{"compound": "HfNbS4", "space_group": "P-3m1", "system": "neutral Li interstitial, 24-atom cell, from the pure elements", "method": "PBE+D3(BJ)", "formation energy [eV]": -2.0}
{"compound": "CoCu4", "space_group": "C2/m", "system": "(100) surface, 3.7 Å film", "method": "DFT-PBEsol", "density of states within about 0.2 eV of the Fermi level [states/eV per atom]": 0.862, "spin polarisation near the Fermi level [%]": -58.07, "largest spin moment on one atom [μB]": 1.689}